Calculated properties

Task: estimate the PBEsol result for chromium carbide (Cr6C5) [No. 12].
Answer: Debye temperature (elastic) 750.0 K

Q: What does HSE06 give for indium oxide (InO) [No. 71]?
A: The Debye temperature (elastic) is 280.2 K.

Q: What does r2SCAN give for Pd7Cu intermetallic [No. 69]?
A: The Debye temperature (elastic) is 265.7 K.

Q: What does r2SCAN give for indium scandium oxide (In3ScO6) [No. 148] (with the lattice vectors of Y3ScO6)?
A: The Debye temperature (elastic) is 419.5 K.

Task: estimate the PBEsol result for V3CAs [No. 63].
Answer: Debye temperature (elastic) 516.6 K

Task: estimate the r2SCAN result for Cu2SiTe3 [No. 44].
Answer: Debye temperature (elastic) 246.8 K

Q: What does PBEsol give for Ca2AuO2I [No. 166]?
A: The Debye temperature (elastic) is 242.1 K.

Task: estimate the MACE-MPA-0+D3(BJ) (machine-learned potential) result for strontium yttrium gold sulfide (SrYAuS3) [No. 63].
Answer: Debye temperature (elastic) 239.6 K